DFT results

LDA predicts that ordered AlP0.5As0.5 (R3m, rhombohedral) has a bulk elastic modulus of 83 GPa.